Computed values

compound, symmetry, case, method, remark, result
body-centered tetragonal NbO₂, "I4₁/a, no. 88", "H interstitial defect, each chemical potential set to the energy per atom of the pure element", rev-vdW-DF2 with HSE06 band edges, a lower state may be missing; not checked against measurements, formation energy with Fermi level in mid gap 0.52 eV; most stable charge with Fermi level in mid gap 1 e
α-cristobalite SiO₂(101) with a single-silanol surface concentration of 4.9 × 10¹⁴ cm⁻², -, "reaction O-SiHCl2* + NH3 → O-SiCl2(NH2)* + H2 (co-reactant's ligand exchange; following O-H* + SiHCl3 → O-SiHCl2* + HCl; the grafted Si is bonded to one O of the surface), cell area 1.63 nm²", HSE06-D3(BJ)//r2SCAN+rVV10 with a CCSD(T) cluster correction, r2SCAN+rVV10 missed its lab check on barriers, activation barrier (from the adsorbed state) 1.70 eV; transition-state energy (relative to the separated reactants) 1.08 eV; reverse barrier (from the adsorbed products) 1.87 eV
OH-terminated m-ZrO₂(1̄11) (4.5 bridging OH nm⁻²), -, "surface Zr atom (bonded to 2 H and 6 O; 1.7 Å below the adsorbate-free surface's top heavy atom) beside intact adsorbed SiH3(NiPr2), surface coverage 0.75 nm⁻²", r2SCAN ΔSCF on r2SCAN+rVV10 geometries, "its lab check passed, but had no case like this; its calibration, in a metal, may not carry over; a bond of the surface opens; less sure for a transition metal in a compound", "core-level Zr 3d5/2 binding energy (from the vacuum level of the adsorbate-free surface, calibrated to one measured line) 185.63 eV"
N on Si's site with added H near the interface of SiO2 on Si(001) (model 3), -, 0.8 Å into the amorphous SiO2 from interface 1, HSE06, one site in one model; a metastable level; the passivant doesn't stay bonded at the defect; its depth differs with its charge; this method missed its lab check, transition level above valence band of Si (+2/+1) 0.08 eV
the reactant complex of the gas-phase protolysis SnCl2 + CH3SH → Sn(CH3S)Cl + HCl, -, singlet, ωB97M-V//ωB97X-D3(BJ), not checked against measurements, enthalpy at 298 K relative to the separated reactants -63.6 kJ/mol
TiB₂, "P6/mmm, no. 191", "Zn atom occupying a Ti lattice site, chemical potentials bounded by the elemental phases or spontaneous vacancy formation, competing compounds not considered", RPBE on r2SCAN geometries, not checked against measurements; may not be converged with the cell's size, "solution energy (Ti-rich, Zn from bulk Zn) 4.82 eV; solution energy (B-rich, Zn from bulk Zn) 1.71 eV"
otherwise adsorbate-free Si(001)-(2×1), -, "reaction CH3* → CH2* + H* (decomposition of an adsorbed fragment; the group's H moves to a surface Si atom that is bonded to its site, and its C atom bonds to a surface Si atom that is bonded to its site) at neighbouring atoms of two dimers in one row (Si-CH3 and Si-H), cell area 2.36 nm²", r2SCAN+rVV10, "its k-points omit Γ, so the gap may be too wide", "highest occupied level of the slab (before the step, relative to vacuum) -5.12 eV; lowest unoccupied level of the slab (before the step, relative to vacuum) -4.57 eV"
gaseous BH2(SiMe3), -, name: (trimethylsilyl)borane, binary-encounter-Bethe (BEB) theory on Hartree-Fock orbitals with an ωB97M-V threshold, this method missed its lab check, peak total electron-impact ionization cross section 14.9 Å²
the reaction SiF(CH3)3* → Si(CH3)3* + F* on Pt(111), -, -, RPBE//rev-vdW-DF2, not checked against measurements, reaction energy (each species adsorbed separately) 1.38 eV
"H-passivated 4H-SiC(0001̄), one H per surface C, after H→I exchange of 6.1 atoms per nm²", -, 0.98 nm² supercell, HSE06//r2SCAN+rVV10, on the hexagonally stacked one of this polytype's two terraces; r2SCAN+rVV10 missed its lab check on level shifts, highest occupied level of the slab's upper half (relative to vacuum) -5.11 eV; lowest unoccupied level of the slab's upper half (relative to vacuum) -2.47 eV
Al₃InAs₄, "P4̄3m, no. 215", "Pt interstitial defect, alloy with ordered site occupancies", DD-RSH-CAM, a lower state may be missing; this method missed its lab check on levels, emission width at 300 K (electron capture at charge +1) 0.36 eV
amorphous GaZnO_x (Ga/Zn = 1/5), -, "Zn atom (bonded to 4 O; 3.93 Å from the defect) (the higher in coupling of 2 such) at an O vacancy holding one H (charge +1; as H on metal; the missing O was bonded to 1 Ga and 3 Zn; nearest metals Zn at 1.7 Å, Zn at 2.1 Å, Zn at 2.2 Å, Ga at 3.0 Å and Zn at 3.4 Å)", LAK on r2SCAN geometries, such values missed their lab check; a learned potential made the glass, quadrupole coupling C_Q of ⁶⁷Zn 18.9 MHz
the reaction Mo((CH3)3CN)2(N(CH3)2)2* → Mo((CH3)3CN)(N(CH3)2)2* + (CH3)3CN* on Si-terminated Mo3Si(110), -, -, r2SCAN+rVV10//rev-vdW-DF2, "the same calculation in rev-vdW-DF2 missed its lab check; the barrier may be far too high, as the path may not begin at the reactant's lowest pose", activation barrier from the adsorbed reactant 1.48 eV
gaseous Ru(N2), -, name: (dinitrogen)ruthenium, binary-encounter-Bethe (BEB) theory on G0W0 levels//ωB97X-D3(BJ), not checked against measurements, total electron-impact ionization cross section at 50 eV 11.6 Å²; total electron-impact ionization cross section at 70 eV 12.0 Å²; total electron-impact ionization cross section at 100 eV 11.7 Å²; total electron-impact ionization cross section at 200 eV 9.38 Å²; total electron-impact ionization cross section at 500 eV 5.60 Å²; total electron-impact ionization cross section at 1000 eV 3.42 Å²
"amorphous mixed oxide of indium, gallium and zinc in the atomic proportions 3:2:1", -, "O atom (bonded to 4 In at 2.16 to 2.25 Å), undefected host, quenched structure no. 4", HSE06 on r2SCAN geometries, such values missed their lab check; a learned potential made the glass, quadrupole coupling C_Q of ¹⁷O 3.37 MHz
the aqueous cleavage of the Sn-O bond of SnF3-OSn(OH)3 (a cluster model of SnO2) by HF2⁻, -, "3 further explicit waters, etchant at 1 mol/L, an alternative to the lowest path found, a path on which the metal first binds the new group", ωB97M-V/C-PCM//B3LYP-D4, "this method missed its lab check; the metal has fewer neighbors than in many solids, so may react far more easily than its film; the metal may hold too few waters; ωB97M-V's barriers on metals are below measured ones; forms with a further bridge, which can be much lower, were left out", Gibbs energy barrier at 25 °C (largest rise from the reactants or any minimum reached first) 80.1 kJ/mol